Within N12, TiBr$_2$Cl (No. 38) (remark: doubtful: it includes the strain energy of another functional's geometry) is found to have a heat of formation of -1.33 eV/atom.
Rh$_3$Ni$_5$ (No. 119) was studied in PET-OMat-S (machine-learned potential), where its heat of formation equals 0.04 eV/atom.
ScSiSe$_3$ (No. 162) was studied in LDA, where its heat of formation equals -1.04 eV/atom.
Within TPSS, Zr$_4$Ir$_7$Ge$_6$ (No. 229) (remark: doubtful: it includes the strain energy of another functional's geometry) is found to have a heat of formation of -0.82 eV/atom.
C$_7$H$_6$N$_2$S$_8$ (No. 5) was studied in MS-B86bl (remark: doubtful: it includes the strain energy of another functional's geometry), where its heat of formation equals 0.25 eV/atom.
AuGaTe$_2$ (No. 122) was studied in PET-MAD-S 1.6 (machine-learned potential), where its heat of formation equals -0.27 eV/atom.
Within r2SCAN, VRuGa (P63/mmc) is found to have a heat of formation of -0.32 eV/atom.
FePdNi$_4$ (No. 12) was studied in MACE-MPA-0 (machine-learned potential), where its heat of formation equals -0.03 eV/atom.